Formula, Symmetry, System, Functional, E_surf [J m⁻²]
Th3Ni3Sb4, I-43d, "(110) surface, no spin", r2SCAN+rVV10, 1.6
Mg8Cd8Te3Se12S(10-1), No. 5, -, r2SCAN, 0.7
V2Al5Ge5(010), No. 63, -, PBEsol, 1.2
Mg2MnPd5(201), No. 55, -, r2SCAN, 1.4